Computed values

When orthorhombic HgLaRh in Cmcm is calculated with DFT (r2SCAN), the La 5d orbital occupancy per atom is 2.2, the normalized first moment of the occupied La 5d projected density of states about EF is -2.41 eV, the La 4f orbital occupancy per atom is 0.2, the normalized first moment of the occupied La 4f projected density of states about EF is -1.78 eV, the Rh 4d orbital occupancy per atom is 8.4 and the normalized first moment of the occupied Rh 4d projected density of states about EF is -2.24 eV.
When triclinic C10H17Cl5ORuS2 in P-1 is calculated with r2SCAN+rVV10, the Ru 4d orbital occupancy per atom is 7.0, the normalized first moment of the occupied Ru 4d projected density of states about the VBM is -2.24 eV, the H 1s orbital occupancy per atom is 0.7, the normalized first moment of the occupied H 1s projected density of states about the VBM is -5.70 eV, the C 2p orbital occupancy per atom is 2.9 and the normalized first moment of the occupied C 2p projected density of states about the VBM is -5.40 eV.